According to LAK on r2SCAN geometries, Nb-substituted beta-Ga2O3 (C2/m, Ga-site fraction 2.5%, dopant concentration 9.5×10²⁰ cm⁻³) (neutral dopant in a periodic supercell, site coordinated by 6 O, undoped r2SCAN lattice parameters, C_s site symmetry, without SOC) (remark: not checked against measurements; dopant states pin the Fermi level, so the carrier count is an estimate) has a mean energy of the lowest majority-spin Nb d level in the conduction band (above the valence band edge) of 4.01 eV, a bottom of the lowest majority-spin Nb d level in the conduction band (above the valence band edge) of 4.00 eV, a top of the lowest majority-spin Nb d level in the conduction band (above the valence band edge) of 4.02 eV, an occupation of the lowest majority-spin Nb d state in the CB of 36 % and a share on Nb of the lowest majority-spin Nb d level in the conduction band of 75 %.